First-principles data

With optB88-vdW//rev-vdW-DF2, we obtain for cyclo[C(CH3)(NCH3)N(CH3)SiH] on the mixed Ni/Si-terminated (010) surface of NiSi (b < a < c setting) (remark: the same calculation in rev-vdW-DF2 missed its lab check; some starts fell apart, so it may be short-lived) a formation energy w.r.t. CH4(g) + NH3(g) + SiH4(g) + H2(g) of 2.54 eV. With r²SCAN+rVV10//rev-vdW-DF2, we obtain for CF2C(O)CHC(CF)O adsorbed on Al/Cu-terminated θ-CuAl2 (101) slab (remark: the same calculation in rev-vdW-DF2 missed its lab check) a formation energy w.r.t. H2O(g) + CH4(g) + HF(g) + H2(g) of 8.76 eV.